Calculated properties

At the ωB97M-V/SMD//B3LYP-D4 with no outer waters level, [Ge(C6H4O2)2(OH)2]²⁻(aq) (octahedral, singlet, ligand bound by 4 phenolic O; ligand, in any protonation state: catecholate) shows an IAO charge on Ge of 1.64 e, a mean intrinsic atomic orbital charge per catecholate ligand of -1.26 e, an average intrinsic atomic orbital (IAO) charge per OH ligand of -0.56 e and a net atomic charge of the most positive H from IAO population analysis of 0.382 e.
According to ωB97M-V/SMD//B3LYP-D4 with no outer waters, aqueous [GeF(OH)(H2O)2] (seesaw, singlet) has an IAO charge on Ge of 0.92 e, an IAO partial charge on coordinated F of -0.64 e, an average H2O ligand charge (IAO) of 0.12 e, a sum of IAO atomic charges over the OH ligand of -0.52 e and a net atomic charge of the most positive H from IAO population analysis of 0.423 e.